DFT results

crystal	symmetry	case	method	remark	result
ordered Ge<sub>0.5</sub>Si<sub>3.5</sub>C	R3m, no. 160	neutral C-site vacancy (V<sub>C</sub>) (next to 3 Ge and 1 Si), 30-atom cell	HSE06	-	N(E) within ~0.4 eV of E<sub>F</sub> 0.104 states/eV per atom
CV<sub>2</sub>	P-3m1, no. 164	Sb dopant on a vanadium site (Sb<sub>V</sub>), 1 in 18	HSE06	doubtful: the average over energy may be far from the value at the Fermi level itself, and can even change the other way	N(E) within ~0.4 eV of E<sub>F</sub> 0.370 states/eV per atom
Ni2CuAl4	Cm	-	mBEEF	-	N(E) within ~0.4 eV of E<sub>F</sub> 0.392 states/eV per atom
PbPdYb	P-62m, no. 189	Au dopant on a Pd site (Au<sub>Pd</sub>) (next to 3 Pb and 6 Yb), 11.1% Au	mBEEF	-	N(E) within ~0.4 eV of E<sub>F</sub> 0.454 states/eV per atom
AuIr<sub>2</sub>La<sub>2</sub>	P2/m, no. 10	-	BLYP	-	N(E) within ~0.4 eV of E<sub>F</sub> 0.618 states/eV per atom
Cr<sub>2</sub>CaB<sub>6</sub>	Immm, no. 71	neutral B-site vacancy (V<sub>B</sub>) (site 2 of 2), 27-atom cell	r2SCAN	-	N(E) within ~0.4 eV of E<sub>F</sub> 0.348 states/eV per atom; spin polarization near the Fermi level 9.53 %; total spin moment per cell 4.819 Bohr magnetons; maximum spin magnetic moment on a single atom 1.954 Bohr magnetons
Y2Pt	Pnma	(001) surface, 17.4 Å film	v2-sregTM	-	N(E) within ~0.4 eV of E<sub>F</sub> 0.962 states/eV per atom
Ti2Ta	P21/m	-	PBEsol	-	N(E) within ~0.4 eV of E<sub>F</sub> 1.466 states/eV per atom
Mo<sub>3</sub>Hf<sub>2</sub>Ge<sub>4</sub>	P2<sub>1</sub>/c, no. 14	-	r2SCAN	-	N(E) within ~0.4 eV of E<sub>F</sub> 0.587 states/eV per atom
MgZr9In2	P4/mmm	Ca substituting for Mg, 1 in 4	HSE06	-	N(E) within ~0.4 eV of E<sub>F</sub> 0.756 states/eV per atom
AgPdF<sub>4</sub>	C2/c, no. 15	S dopant on a F site (S<sub>F</sub>) (2-fold site), 1 in 16	r2SCAN+rVV10	-	N(E) within ~0.4 eV of E<sub>F</sub> 0.413 states/eV per atom
LaPd3In2	P63/mmc	-	PBEsol	-	N(E) within ~0.4 eV of E<sub>F</sub> 0.527 states/eV per atom; G<sub>VRH</sub> 32.00 GPa; E<sub>Hill</sub> 87.34 GPa; C11 166.6 GPa; C12 103.6 GPa; C13 78.68 GPa
AlV<sub>3</sub>	P4/mmm, no. 123	Ti dopant on a vanadium site (Ti<sub>V</sub>) (9-fold site), 1 in 24	HSE06	-	N(E) within ~0.4 eV of E<sub>F</sub> 0.512 states/eV per atom
Ga<sub>9</sub>Co<sub>2</sub>Ba	P6/mmm, no. 191	neutral Ga-on-Co antisite defect (Ga<sub>Co</sub>), 24-atom cell	r2SCAN	-	N(E) within ~0.4 eV of E<sub>F</sub> 0.327 states/eV per atom
ordered MoVS<sub>2.5</sub>Te<sub>1.5</sub>	P3m1, no. 156	-	N12	-	N(E) within ~0.4 eV of E<sub>F</sub> 0.484 states/eV per atom; spin polarization near the Fermi level -12.89 %; maximum spin magnetic moment on a single atom 0.601 Bohr magnetons
Ta2Si	I4/mcm	Mg substituting for Si, 12.5% Mg	v2-sregTM	-	N(E) within ~0.4 eV of E<sub>F</sub> 0.599 states/eV per atom
MgCuO2	Cmme	neutral Mg vacancy, 32-atom cell	r2SCAN	-	N(E) within ~0.4 eV of E<sub>F</sub> 0.230 states/eV per atom
SnGe<sub>5</sub>	C222<sub>1</sub>, no. 20	B dopant on a Ge site (B<sub>Ge</sub>) (site 2 of 4), 1 in 20	r2SCAN	-	N(E) within ~0.4 eV of E<sub>F</sub> 0.156 states/eV per atom
Ti2Ta2GeSi	P4mm	neutral Kr interstitial, 24-atom cell	r2SCAN	-	N(E) within ~0.4 eV of E<sub>F</sub> 0.534 states/eV per atom
NiPdCoMn	P4<sub>2</sub>/mmc, no. 131	Al dopant on a Co site (Al<sub>Co</sub>), 1 in 8	r2SCAN	-	N(E) within ~0.4 eV of E<sub>F</sub> 0.520 states/eV per atom; spin polarization near the Fermi level -41.28 %; total spin moment per cell 51.66 Bohr magnetons; maximum spin magnetic moment on a single atom 3.866 Bohr magnetons
Ni<sub>4</sub>PtCoFe<sub>6</sub>	Cm, no. 8	-	WC	-	N(E) within ~0.4 eV of E<sub>F</sub> 0.876 states/eV per atom; spin polarization near the Fermi level -49.87 %; maximum spin magnetic moment on a single atom 2.778 Bohr magnetons
TaNiAgAl	F-43m	-	PBEsol	-	N(E) within ~0.4 eV of E<sub>F</sub> 0.525 states/eV per atom
Zr2Ti2GeSi	P4mm	neutral Ti-on-Zr antisite (next to 1 Ge and 4 Si), 24-atom cell	optB86b-vdW	-	N(E) within ~0.4 eV of E<sub>F</sub> 0.867 states/eV per atom
Sn<sub>3</sub>Pd<sub>4</sub>LaBa<sub>2</sub>	P-4m2, no. 115	-	HSE03	-	N(E) within ~0.4 eV of E<sub>F</sub> 0.520 states/eV per atom